Computed values

r2SCAN gives the Sr-Mg-Au-In compound SrMgAu2In (I-4m2, #119) a worst-axis resistivity scaling figure of merit ρ0 × λ of 17.4 ×10⁻¹⁶ Ω m². r2SCAN predicts that Ga3Zr6C2N (C2/m, #12) has a worst-axis resistivity scaling figure of merit ρ0 × λ of 97.6 ×10⁻¹⁶ Ω m². r2SCAN predicts that the Ba-Sr-Zn-In compound BaSrZn2In2 (P-3m1, #164) has a worst-axis resistivity scaling figure of merit ρ0 × λ of 29.5 ×10⁻¹⁶ Ω m². r2SCAN+rVV10 gives La4GeS3 (I4/mmm, #139) a worst-axis resistivity scaling figure of merit ρ0 × λ of 25.4 ×10⁻¹⁶ Ω m². r2SCAN predicts that SrNiCuSi2 (I-4m2) has a worst-axis resistivity scaling figure of merit ρ0 × λ of 10.8 ×10⁻¹⁶ Ω m². r2SCAN gives the Mg-Ti-Zn compound Mg2TiZn6 (P6/mmm, #191) a worst-axis resistivity scaling figure of merit ρ0 × λ of 16.2 ×10⁻¹⁶ Ω m² and a transport spin polarisation of -4 %. r2SCAN gives the Ag-Au-Zn compound AgAu5Zn6 (Cmmm, #65) a worst-axis resistivity scaling figure of merit ρ0 × λ of 9.99 ×10⁻¹⁶ Ω m². r2SCAN gives rhodium germanide (RhGe2) (I4/mcm, #140) a worst-axis resistivity scaling figure of merit ρ0 × λ of 15.7 ×10⁻¹⁶ Ω m². r2SCAN gives the Hf-Mo-Ga compound HfMoGa6 (P4/mmm, #123) a worst-axis resistivity scaling figure of merit ρ0 × λ of 28.8 ×10⁻¹⁶ Ω m² and a transport spin polarisation of 8 %. r2SCAN gives the Sr-Cu compound SrCu2 (I41/amd, #141) a worst-axis resistivity scaling figure of merit ρ0 × λ of 23.7 ×10⁻¹⁶ Ω m². r2SCAN gives TaRu2Au (P4/mmm) a worst-axis resistivity scaling figure of merit ρ0 × λ of 14.4 ×10⁻¹⁶ Ω m². r2SCAN predicts that CaNi2Zn4 (I4/mmm) has a worst-axis resistivity scaling figure of merit ρ0 × λ of 15.7 ×10⁻¹⁶ Ω m².